compound	symmetry	system	theory	surface energy [J/m²]
Ni5Ge	C2/m	(100) surface, 3.7 Å film	PET-OMat-S (machine-learned potential)	2.25
Ti₂GaGe₃	No. 38	(110)-oriented surface, slab thickness = 7.7 Å	PET-OMAD-S (machine-learned potential)	1.40